DFT results

Task: estimate the ωB97X-D3(BJ) result for the gas-phase reaction WF6 + HOSiH2OSiH2OH → W(OSiH2OSiH2OH)F5 + HF (second reactant: a molecular model of a pair of neighbouring silanols; surface modeled: silica).
Answer: W-F distance (reacting bond in the first reactant) 1.84 Å, W-F Mayer bond order (reacting bond in the first reactant) 1.09, Hirshfeld charge on the W in the first reactant 0.99 e, H-O distance (reacting bond in the second reactant) 0.97 Å and H-O Mayer bond order (reacting bond in the second reactant) 0.93

Q: What does ωB97X-D3(BJ) give for the protonolysis reaction WF6 + (CH3)3CNH2 → W((CH3)3CNH)F5 + HF in the gas phase?
A: The W-F distance (reacting bond in the first reactant) is 1.84 Å, the W-F Mayer bond order (reacting bond in the first reactant) is 1.09, the Hirshfeld charge on the W in the first reactant is 0.99 e, the H-N distance (reacting bond in the second reactant) is 1.02 Å and the H-N Mayer bond order (reacting bond in the second reactant) is 0.99.

Task: estimate the ωB97X-D3(BJ) result for the gas-phase reaction WF6 + Si(OSiH3)3 → WF5 + SiF(OSiH3)3 (second reactant: a molecular model of an E′ centre, which is a threefold Si with an unpaired electron; surface modeled: silica).
Answer: W-F distance (reacting bond in the first reactant) 1.84 Å, W-F Mayer bond order (reacting bond in the first reactant) 1.09 and Hirshfeld charge on the W in the first reactant 0.99 e

Task: estimate the ωB97X-D3(BJ) result for the first-order saddle point on the gas-phase reaction path from WF6 + Si(OOH)(OSiH3)3 to W(OOSi(OSiH3)3)F5 + HF (singlet path; second reactant: a molecular model of a hydroperoxide; surface modeled: silica).
Answer: W-F distance (breaking bond) 2.24 Å, W-F Mayer bond order (breaking bond) 0.42, H-O distance (breaking bond) 1.34 Å, H-O Mayer bond order (breaking bond) 0.29, W-O distance (forming bond) 2.08 Å and W-O Mayer bond order (forming bond) 0.69

Task: estimate the ωB97X-D3(BJ) result for the gas-phase ligand exchange WF6 + AlH3 → WHF5 + AlH2F.
Answer: W-F distance (reacting bond in the first reactant) 1.84 Å, W-F Mayer bond order (reacting bond in the first reactant) 1.09, Hirshfeld charge on the W in the first reactant 0.99 e, Al-H distance (reacting bond in the second reactant) 1.59 Å, Al-H Mayer bond order (reacting bond in the second reactant) 0.95 and Hirshfeld charge on the Al in the second reactant 0.49 e

Task: estimate the ωB97X-D3(BJ) result for gaseous WF(NH2)⁺ (quartet, cation of: amidofluorotungsten).
Answer: W-F distance 1.812 Å, W-N distance 1.868 Å and F-W-N angle 137 degrees

Q: What does ωB97X-D3(BJ) give for gaseous WF5(OtBu) (name: (tert-butoxo)pentafluorotungsten)?
A: The W-F distance (center to ligand) is 1.852 Å, the W-O distance is 1.793 Å, the smallest F-W-F angle is 87 degrees, the largest F-W-F angle is 175 degrees, the smallest F-W-O angle is 91 degrees and the largest F-W-O angle is 177 degrees.

Q: What does ωB97X-D3(BJ) give for the gas-phase reaction WF6 + Si(NH2)(OSiH3)3 → W(NHSi(OSiH3)3)F5 + HF (second reactant: a molecular model of an amino group on oxide; surface modeled: silicon oxynitride)?
A: The W-F distance (reacting bond in the first reactant) is 1.84 Å, the W-F Mayer bond order (reacting bond in the first reactant) is 1.09, the Hirshfeld charge on the W in the first reactant is 0.99 e, the H-N distance (reacting bond in the second reactant) is 1.01 Å and the H-N Mayer bond order (reacting bond in the second reactant) is 0.93.

Q: What does ωB97X-D3(BJ) give for gaseous WF4(NH2)⁺ (singlet, cation of: amidotetrafluorotungsten)?
A: The W-F distance (center to ligand) is 1.810 Å, the W-N distance is 1.864 Å, the smallest F-W-F angle is 91 degrees, the largest F-W-F angle is 174 degrees, the smallest F-W-N angle is 87 degrees and the largest F-W-N angle is 117 degrees.

Q: What does ωB97X-D3(BJ) give for gas-phase ligand exchange between WF6 and TiCl4 to form WClF5 and TiCl3F?
A: The W-F distance (reacting bond in the first reactant) is 1.84 Å, the W-F Mayer bond order (reacting bond in the first reactant) is 1.09, the Hirshfeld charge on the W in the first reactant is 0.99 e, the Ti-Cl distance (reacting bond in the second reactant) is 2.16 Å, the Ti-Cl Mayer bond order (reacting bond in the second reactant) is 1.20 and the Hirshfeld charge on the Ti in the second reactant is 0.42 e.

Q: What does ωB97X-D3(BJ) give for the pre-reaction complex of the gas-phase ligand exchange WOF4 + AlH3 → WH(O)F3 + AlH2F (singlet state)?
A: The W-F distance (bond that the reaction breaks) is 1.84 Å, the W-F Mayer bond order (bond that the reaction breaks) is 1.08, the Al-H distance (bond that the reaction breaks) is 1.80 Å, the Al-H Mayer bond order (bond that the reaction breaks) is 0.35, the W-H distance (bond that the reaction forms) is 1.86 Å and the W-H Mayer bond order (bond that the reaction forms) is 0.59.

Task: estimate the ωB97X-D3(BJ) result for the gas-phase reaction WF6 + cyclo[NHSiH2NHSiH2] → W(NHSiH2NHSiH2F)F5 (second reactant: a molecular model of a silazane ring of two Si; surface modeled: silicon nitride).
Answer: W-F distance (reacting bond in the first reactant) 1.84 Å, W-F Mayer bond order (reacting bond in the first reactant) 1.09 and Hirshfeld charge on the W in the first reactant 0.99 e

Q: What does ωB97X-D3(BJ) give for the gas-phase proton-transfer reaction WF6 + H2O2 → W(OOH)F5 + HF?
A: The W-F distance (reacting bond in the first reactant) is 1.84 Å, the W-F Mayer bond order (reacting bond in the first reactant) is 1.09, the Hirshfeld charge on the W in the first reactant is 0.99 e, the H-O distance (reacting bond in the second reactant) is 0.97 Å and the H-O Mayer bond order (reacting bond in the second reactant) is 0.98.

Q: What does ωB97X-D3(BJ) give for the saddle point for the gas-phase WF6 + TiCl4 → WClF5 + TiCl3F ligand-exchange reaction (elementary reaction 2 of 2 in the spin-singlet route)?
A: The W-F distance (bond that the reaction breaks) is 2.05 Å, the W-F Mayer bond order (bond that the reaction breaks) is 0.50, the Ti-Cl distance (bond that the reaction breaks) is 2.42 Å, the Ti-Cl Mayer bond order (bond that the reaction breaks) is 0.64, the W-Cl distance (bond that the reaction forms) is 2.54 Å and the W-Cl Mayer bond order (bond that the reaction forms) is 0.57.

Q: What does ωB97X-D3(BJ) give for H + WF6 → HF + WF5 (abstraction, gas phase)?
A: The W-F distance (reacting bond in the first reactant) is 1.84 Å, the W-F Mayer bond order (reacting bond in the first reactant) is 1.09 and the Hirshfeld charge on the W in the first reactant is 0.99 e.

Q: What does ωB97X-D3(BJ) give for the transition state for the gas-phase protolysis reaction WOF4 + HCl → WOClF3 + HF (singlet pathway)?
A: The W-F distance (breaking bond) is 2.11 Å, the W-F Mayer bond order (breaking bond) is 0.48, the H-Cl distance (breaking bond) is 1.63 Å, the H-Cl Mayer bond order (breaking bond) is 0.42, the W-Cl distance (forming bond) is 2.59 Å and the W-Cl Mayer bond order (forming bond) is 0.55.